Computed values

diffusion of the interstitial C along the Σ3 (112)[1-10] symmetric tilt grain boundary in fluorite CoSi2 | DFT-PBEsol (remark: not checked against measurements; some host atoms leave their sites in the lowest form; the defect's lowest form includes an antisite, and might come apart) | energy of the defect at the boundary minus that of the same defect in bulk CoSi2: -0.62 eV